First-principles data

formula  space group  system  method  remark  result
zinc-blende aluminum arsenide  F-43m  +0.5% [001] uniaxial strain  GFN1-xTB (tight binding)  -  strain-induced change in total energy 0.070 meV/atom; axial stress under uniaxial loading (tensile positive) 0.233 GPa
ScGaN2  R-3m  +1% biaxial strain in the (0001) plane, other dimensions held  PBE  -  strain-induced change in total energy 3.377 meV/atom; average of the two in-plane principal stresses (tension taken as positive) 4.965 GPa
HfSiC2  P-4m2  +1% biaxial strain in the (001) plane  PET-MAD-S 1.6 (machine-learned potential)  -  strain-induced change in total energy 1.492 meV/atom; average of the two in-plane principal stresses (tension taken as positive) 1.846 GPa
trigonal Ga3Ni2  P-3m1  -1% (0001) biaxial strain  PBEsol  doubtful  strain-induced change in total energy 2.471 meV/atom
rhombohedral AlBAs2  R3m  under biaxial strain of -2.25% in the (0001) plane, other dimensions fixed  PET-OMAD-S (machine-learned potential)  -  strain-induced change in total energy 11.58 meV/atom; average of the two in-plane principal stresses (tension taken as positive) -4.731 GPa
cubic aluminum antimonide  F-43m  -3% (110) biaxial strain  PBE  -  strain-induced change in total energy 18.11 meV/atom; average of the two in-plane principal stresses (tension taken as positive) -3.235 GPa
Ag  Fm-3m  +0.75% biaxial strain in the (001) plane  SevenNet-l3i5 (machine-learned potential)  -  strain-induced change in total energy 0.407 meV/atom; average of the two in-plane principal stresses (tension taken as positive) 0.470 GPa
cubic lithium oxide  Fm-3m  under biaxial strain of +2.4% in the (111) plane, other dimensions fixed  r2SCAN  doubtful: the cell isn't fully relaxed  strain-induced change in total energy 2.800 meV/atom; average of the two in-plane principal stresses (tension taken as positive) 4.227 GPa
cubic Ca3PCl3  Pm-3m  -1.5% (001) biaxial strain  PET-MAD-S 1.6+D3(BJ) (machine-learned potential)  -  strain-induced change in total energy 4.304 meV/atom; average of the two in-plane principal stresses (tension taken as positive) -1.873 GPa
alpha-germanium telluride  -  -1% [1-100] uniaxial strain  SevenNet-l3i5 (machine-learned potential)  -  strain-induced change in total energy 0.465 meV/atom; axial stress under uniaxial loading (tensile positive) -0.519 GPa
alpha-magnesium antimonide  -  +2% [11-20] uniaxial strain  PBEsol  -  strain-induced change in total energy 1.545 meV/atom; axial stress under uniaxial loading (tensile positive) 0.894 GPa
ZB gallium arsenide  -  +0.75% [110]/[001] shear strain  PET-OMat-S+D3(BJ) (machine-learned potential)  -  strain-induced change in total energy 0.243 meV/atom; shear stress τ 0.416 GPa
zinc-blende ZnSe  -  -1% (001) biaxial strain  AM05  -  strain-induced change in total energy 0.968 meV/atom; average of the two in-plane principal stresses (tension taken as positive) -0.700 GPa
rutile SnO2  P42/mnm  -3% biaxial strain in the (001) plane  rigid-ion Morse (force field)  -  strain-induced change in total energy 28.94 meV/atom; average of the two in-plane principal stresses (tension taken as positive) -13.43 GPa
blue gold (In2Au)  -  -1% (001) biaxial strain  PBEsol+D3(BJ)  doubtful  strain-induced change in total energy 1.387 meV/atom
tetragonal AgZr2  I4/mmm  +1.5% (001) biaxial strain  PET-OMat-S (machine-learned potential)  -  strain-induced change in total energy 2.557 meV/atom; average of the two in-plane principal stresses (tension taken as positive) 1.296 GPa
halite (sodium chloride)  -  -1.5% (001) biaxial strain  r2SCAN  -  strain-induced change in total energy 3.269 meV/atom; average of the two in-plane principal stresses (tension taken as positive) -1.167 GPa
rock-salt NaBr  Fm-3m  -1% biaxial strain in the (110) plane  PET-MAD-S 1.6 (machine-learned potential)  -  strain-induced change in total energy 0.750 meV/atom; average of the two in-plane principal stresses (tension taken as positive) -0.458 GPa
zinc-blende ZnS  F-43m  +1% uniaxial strain along [111], other dimensions held  PBE+D3(BJ)  -  strain-induced change in total energy 0.775 meV/atom; axial stress under uniaxial loading (tensile positive) 1.381 GPa
body-centered cubic molybdenum  -  +4.5% [001]/[110] shear strain  PET-OMat-S (machine-learned potential)  -  strain-induced change in total energy 9.352 meV/atom; shear stress τ 4.280 GPa
trigonal Mg2SrN2  P-3m1  +1.6% [11-20] uniaxial strain, lateral dimensions fixed  PET-MAD-S 1.6 (machine-learned potential)  -  strain-induced change in total energy 2.077 meV/atom; axial stress under uniaxial loading (tensile positive) 2.881 GPa
MgO  Fm-3m  +2.25% shear strain between [001] and [110]  PET-MAD-S 1.6 (machine-learned potential)  -  strain-induced change in total energy 2.320 meV/atom; shear stress τ 3.549 GPa
hexagonal GaBNAs  P-6m2  -1% (0001) biaxial strain  PET-OMAD-S+D3(BJ) (machine-learned potential)  -  strain-induced change in total energy 5.132 meV/atom; average of the two in-plane principal stresses (tension taken as positive) -5.594 GPa
2H-NbLiS2  -  -0.5% [0001] uniaxial strain  PBEsol  -  strain-induced change in total energy 0.208 meV/atom; axial stress under uniaxial loading (tensile positive) -0.628 GPa
2H-SiC  P63mc  +1.2% uniaxial strain along [0001]  PET-MAD-S 1.6 (machine-learned potential)  -  strain-induced change in total energy 2.234 meV/atom; axial stress under uniaxial loading (tensile positive) 5.741 GPa
zinc-blende boron nitride  -  -0.5% (001) biaxial strain  PBE+D3(BJ)  -  strain-induced change in total energy 0.904 meV/atom; average of the two in-plane principal stresses (tension taken as positive) -4.548 GPa
HAlO2  Pmn21  -1.5% biaxial strain in the (001) plane  r²SCAN+rVV10  -  strain-induced change in total energy 5.059 meV/atom; average of the two in-plane principal stresses (tension taken as positive) -7.353 GPa
vacancy-ordered double perovskite cesium hexachlorostannate  Fm-3m  +0.5% (001) biaxial strain  PBEsol  -  strain-induced change in total energy 0.017 meV/atom; average of the two in-plane principal stresses (tension taken as positive) 0.086 GPa
rock-salt zirconium carbide  Fm-3m  +2.25% (001) biaxial strain  PET-OMAD-S (machine-learned potential)  -  strain-induced change in total energy 20.99 meV/atom; average of the two in-plane principal stresses (tension taken as positive) 11.12 GPa
alpha-beryllium sulfate  -  +2% (001) biaxial strain  LDA  -  strain-induced change in total energy 0.552 meV/atom; average of the two in-plane principal stresses (tension taken as positive) 0.850 GPa
Mg2Si  Fm-3m  -2.4% biaxial strain in the (001) plane, other dimensions held  PET-MAD-S 1.6+D3(BJ) (machine-learned potential)  -  strain-induced change in total energy 12.47 meV/atom; average of the two in-plane principal stresses (tension taken as positive) -4.206 GPa
tetragonal Al2GaScN4  P-42m  +2.4% (001) biaxial strain  PW91  -  strain-induced change in total energy 7.897 meV/atom; average of the two in-plane principal stresses (tension taken as positive) 4.331 GPa